DFT results

* interstitial O at the Σ7 (321)[-111] symmetric tilt grain boundary in CsCl-type NiAl, solute coverage of 1.09 nm⁻²: r²SCAN (remark: not checked against measurements) E_seg at the most stable site vs. the same site type in bulk NiAl (negative if bound) -1.55 eV